Simulation summary

r2SCAN meta-GGA predicts that YbPb (P4/mmm) has a shear modulus of 23 GPa and a Young's modulus of 58 GPa.

r2SCAN+D4 predicts that SbAs (R3m) has a shear modulus of 29 GPa and a Young's modulus of 71 GPa.

r2SCAN+rVV10 predicts that Ta3B2 (P4/mbm) has a shear modulus of 203 GPa and a Young's modulus of 489 GPa.

r2SCAN+rVV10 gives Sn3As2Te2S4 (R-3m) a shear modulus of 26 GPa and a Young's modulus of 66 GPa.

r2SCAN meta-GGA predicts that Y2Mo3Ge4 (Pnma) has a shear modulus of 92 GPa and a Young's modulus of 230 GPa.

r2SCAN meta-GGA gives HfTi3O8 (P-1) a shear modulus of 70 GPa and a Young's modulus of 182 GPa.

r2SCAN+rVV10 predicts that orthorhombic GdScO3 has a shear modulus of 90 GPa and a Young's modulus of 232 GPa.

r2SCAN meta-GGA gives Cs3Ag7 (Cmmm) a shear modulus of 12 GPa and a Young's modulus of 32 GPa.

r2SCAN meta-GGA predicts that Sc2HfN3 (P-3m1) has a shear modulus of 181 GPa and a Young's modulus of 431 GPa.

r2SCAN+rVV10 gives Hf3GeO8 (P-43m) a shear modulus of 102 GPa and a Young's modulus of 270 GPa.

r2SCAN meta-GGA gives PrRh3B (Pm-3m) a shear modulus of 81 GPa and a Young's modulus of 212 GPa.

r2SCAN meta-GGA gives LiBaGe2 (Pnma) a shear modulus of 27 GPa and a Young's modulus of 66 GPa.

r2SCAN meta-GGA predicts that Sr2Ta2O7 (C2/m) has a shear modulus of 25 GPa and a Young's modulus of 69 GPa.

r2SCAN+rVV10 gives Mg4CdSe5 (Cmc2_1) a shear modulus of 16 GPa and a Young's modulus of 44 GPa.

r2SCAN meta-GGA gives Zr4AuIn3 (P4/mmm) a shear modulus of 53 GPa and a Young's modulus of 136 GPa.

r2SCAN+rVV10 gives Ag2MgGeSe4 (I-4) a shear modulus of 12 GPa and a Young's modulus of 34 GPa.

r2SCAN meta-GGA gives ScCuGe (P-62m) a shear modulus of 76 GPa and a Young's modulus of 186 GPa.

r2SCAN meta-GGA gives Sc5OsZn4 (P4/mmm) a shear modulus of 58 GPa and a Young's modulus of 144 GPa.

DFT (PBEsol) predicts that Hf5Al2C3 (R-3m) has a shear modulus of 120 GPa and a Young's modulus of 286 GPa.

DFT (PBEsol) predicts that PtSbTe (P2_13) has a shear modulus of 44 GPa and a Young's modulus of 116 GPa.

r2SCAN meta-GGA gives Ta5Ga3 (I4/mcm) a shear modulus of 94 GPa and a Young's modulus of 242 GPa.

r2SCAN+rVV10 gives Cu2BeSnTe4 (I-4) a shear modulus of 28 GPa and a Young's modulus of 71 GPa.

r2SCAN+rVV10 gives AuInTe2 (R-3m) a shear modulus of 19 GPa and a Young's modulus of 53 GPa.

r2SCAN+U predicts that Cu2Co(AsO4)2 (P-1) has a shear modulus of 37 GPa and a Young's modulus of 94 GPa.

r2SCAN+U predicts that NiMnSb2O6 (C2/c) has a shear modulus of 62 GPa and a Young's modulus of 153 GPa.

r2SCAN meta-GGA predicts that PbIn2O5 (Pnma) has a shear modulus of 43 GPa and a Young's modulus of 116 GPa.

r2SCAN meta-GGA gives Sc2Mo (P4/nmm) a shear modulus of 45 GPa and a Young's modulus of 115 GPa.

r2SCAN meta-GGA gives VMo2O6 (P4_2/mnm) a shear modulus of 125 GPa and a Young's modulus of 324 GPa.

r2SCAN+rVV10 gives CoTe2 (P-3m1) a shear modulus of 25 GPa and a Young's modulus of 65 GPa.

r2SCAN meta-GGA gives CuPtO2 (Pmna) a shear modulus of 49 GPa and a Young's modulus of 134 GPa.

r2SCAN meta-GGA gives Ca3ScPd4 (P4/mmm) a shear modulus of 26 GPa and a Young's modulus of 70 GPa.

r2SCAN meta-GGA gives TiZn4 (Imma) a shear modulus of 49 GPa and a Young's modulus of 128 GPa.